Within RPBE on r²SCAN geometries, interstitial Ta (Ta_{i}) in molybdenum carbide (Mo2C) (Pbcn, #60) (remark: not checked against measurements; it pushes an atom of Mo off its site) is found to have a Ta defect formation energy (reference: elemental bulk Ta) of 4.98 eV.
Within PBEsol on HSE06 geometries, vanadium incorporated on the Si sublattice complexed with a C vacancy in 4H-SiC (P6_3mc, #186) (4H polytype, charge +1, spin 1, on the hexagonal site of C and the hexagonal site of Si, about C3v symmetry, nucleus: Si with 4 C at 1.88 to 1.89 Å, 3.28 Å from the atom with the most spin, mean of 3 alike) (remark: the isotropic part lacks core polarization) is found to have an isotropic hyperfine interaction with the ²⁹Si nucleus of -9.22 MHz and a silicon-29 dipolar hyperfine coupling constant (A∥ − A_iso)/2 of -0.63 MHz.
Ge impurity at the Σ5 (210)[001] symmetric tilt grain boundary in face-centered cubic Ir (1 solute atom per 0.83 nm²) was studied in GGA-PBEsol (remark: the same calculation in r2SCAN missed its lab check), where its min E_seg vs. substitutional solute in bulk Ir (E_seg < 0: segregation favored) equals -1.25 eV.
Within PBEsol ΔSCF on r²SCAN+rVV10 geometries, a C atom (bonded to 2 H and 2 C; 2.9 Å above the adsorbate-free surface's top heavy atom) of intact adsorbed Ru(EtCp)2 on bare cubic TaN(100), distorted (coverage 0.65 per nm²) (remark: its lab check passed, but had no case like this; the thin slab distorts; the surface is metastable, as it has a lower form; a lower magnetic state wasn't used; partly dissociated, with a bond stretched by over 18%; the slab is probably too thin, so it may be 0.4 eV off; a bond of the surface opens) is found to have a binding energy of the C 1s photoemission line (zero at the Fermi level, calibrated using one measured line) of 285.40 eV.